DFT results

Compound & Space group & System & Method & Remark & Result \\
\hline
Ca$_{0.892}$Sr$_{0.108}$O & Fm-3m & randomly substituted solid solution & r2SCAN meta-GGA & - & atomic volume 14.2 Å^3/atom \\
monoclinic V$_5$Se$_4$ & C2/m & dilute Te impurity & r2SCAN meta-GGA & it replaces Se; with a chemical potential of -2.12 eV for the replaced atom & solution energy relative to the elemental solute -1.22 eV \\
polar orthorhombic hafnium(IV) oxide & Pca2$_1$ & C interstitial (C$_\text{i}$), growth conditions giving the lowest defect formation energy & r2SCAN with HSE06 band edges & - & defect formation energy with E$_F$ halfway between the VBM and CBM 6.01 eV \\
cubic Sc$_4$C$_3$ & I-43d & C self-interstitial (C$_\text{i}$) & r2SCAN with HSE06 band edges & further charges may be stable & unpaired electron count at charge 0 0.00; unpaired electron count at charge -1 1; unpaired electron count at charge -2 0.00 \\
BiIn3S6 & P21/m & (10-1) surface, ending in S over In and S, from the bulk band edges & r2SCAN+rVV10 & - & valence band maximum below the vacuum level 6.18 eV \\
CrTiWO6 & P42nm & (110) surface, ending in O (out of 3 O) over 2 O (out of 3 O) and Cr2Ti2W2O6, from the bulk band edges & r2SCAN+U & - & valence band maximum below the vacuum level 6.44 eV \\
monoclinic SrSn(PO$_4$)$_2$ & C2/c & Li at the Sr position (LiSr) & HSE06 hybrid DFT & further charges may be stable & (-1/0) defect level above the top of the valence band 0.69 eV; (-1/0) defect level below the bottom of the conduction band 5.13 eV \\
tetragonal MgZr$_2$Ti & P4/mmm & (100) slab, outermost layer a half layer of MgTi, subsurface 2 Zr & r2SCAN meta-GGA & - & WF 3.59 eV \\
triclinic ZnIn$_3$AsTe$_4$ & P1 & (013) slab, outermost layer Te, subsurface ZnIn$_2$AsTe, from the bulk band edges & HSE06 hybrid DFT & - & conduction band minimum below the vacuum level 4.15 eV \\
TiN & Fm-3m & V migration by the vacancy mechanism, rock-salt, on Ti's site, paired with a vacancy of Ti & r2SCAN meta-GGA & - & barrier to long-range migration in three dimensions 3.66 eV; peak energy of the highest guest-atom jump 3.41 eV \\
monoclinic Bi$_3$InSn$_2$Se$_8$ & C2/m & (100) slab, outermost layer Sn, subsurface 2 Se, from the bulk band edges & HSE06 hybrid DFT & - & valence band maximum below the vacuum level 4.74 eV \\
MgHgCd2S4 & I-42m & In on Cd's site & HSE06 hybrid DFT & - & (0/+1) defect level above the top of the valence band 2.19 eV; (0/+1) defect level below the bottom of the conduction band 0.03 eV \\
tetragonal Rb$_2$In$_3$ & I4/mmm & (101) slab, outermost layer Rb, subsurface In, from the bulk band edges & r2SCAN meta-GGA & - & conduction band minimum below the vacuum level 1.88 eV \\
edgarbaileyite (Hg$_6$Si$_2$O$_7$) & - & Cl at the O position (ClO), crystallographic position 8j, x/a = 0.19, y/b = 0.18, z/c = 0.26 & DD-RSH-CAM & - & (-1/+1) defect level above the top of the valence band 2.26 eV; (-1/+1) defect level below the bottom of the conduction band 0.53 eV \\
cubic ZnBe$_3$Se$_4$ & P-43m & (100) slab, outermost layer a half layer of Be, subsurface 2 Se, from the bulk band edges & r2SCAN meta-GGA & - & conduction band minimum below the vacuum level 2.64 eV \\
rhombohedral CdAl$_4$As$_4$S & R3m & (11-20) slab, outermost layer CdAl$_4$As$_4$S, subsurface CdAl$_4$As$_4$S, from the bulk band edges & HSE06 hybrid DFT & - & valence band maximum below the vacuum level 5.77 eV \\